Calculated properties

[DFT (r2SCAN)] added chlorine atom in amorphous Al60Ti40, mean across supercells (remark: not checked against measurements; a site's energy may be too low, if the glass itself settled; a most stable site has a host atom moved to another place, and a lower one may have been missed; the glass itself settled at a site, which makes this unsure; a learned potential made the glass): zero-point correction to the solution energy at the most stable site (from Cl2 gas) = 0.03 eV
[RPBE] a single Sb adatom on bare CoSi2(111), ending in a Si-Co-Si trilayer (remark: the same calculation in r2SCAN+rVV10 missed its lab check on barriers): hopping diffusion barrier in the easiest direction = 0.637 eV
[r2SCAN+rVV10] polar orthorhombic Hf0.5Zr0.5O2(111) thin film (space group Pca2_1) with rhodium (111) top and bottom electrodes shorted together, 6 cation planes thick, ordered alloy, fcc Rh strained to fit the film, abrupt single-domain model, polarization counted from cubic fluorite, with 1/2 F added for each outermost cation at its top interface, polarized away from the top interface (remark: not checked against measurements): out-of-plane electric field in the film (negative if it opposes the polarization) = 0.6 MV/cm
[hybrid DFT (HSE06)] beta-silicon nitride, pair made of boron incorporated on the silicon sublattice and titanium incorporated on the silicon sublattice (B_Si–Ti_Si), charge 0, spin 1/2, about Cs symmetry, nucleus: N with 1 B at 1.57 Å and 2 Si at 1.73 Å, 2.55 Å from the atom with the most spin, mean of 2 alike: net p spin on the atom (in its PAW sphere) = 0.026 electrons